First-principles data

We ran ωB97M-V/SMD//B3LYP-D4 with no outer waters on aqueous [Fe(CH4N2S)(H2O)5]³⁺ (octahedral, sextet, ligand bound by 1 S; ligand, in any protonation state: thiourea) and found that its Fe–S(ligand) Wiberg bond index is 0.63, its WBI_min(Fe–OH2) is 0.18 and its maximum Fe–OH₂ Wiberg bond index is 0.25.